- bare monoclinic ZrO2(-111), surface Zr atom (bonded to 6 O, and to O of the adsorbate; 0.8 Å below the adsorbate-free surface's top heavy atom; one of 2 alike) beside intact adsorbed acetic acid, coverage 0.75 per nm²: HSE06 ΔSCF on r²SCAN+rVV10 geometries (remark: its lab check passed, but had no case like this; its calibration, in a metal, may not carry over; at best metastable, as a reacted form is lower; less sure for a transition metal in a compound) Zr 3d5/2 core-electron binding energy (CEBE) from the adsorbate-free substrate's vacuum level on a scale anchored to one measured line 186.67 eV